SrNi2As2 (I4/mmm), -1.5% biaxial strain in the (100) plane | PBEsol | D(E) averaged from about 0.2 eV below to about 0.2 eV above E_F 0.524 states/eV per atom | strain-induced change in total energy 4.305 meV per atom | mean in-plane stress σ_∥ (positive = tensile) -2.827 GPa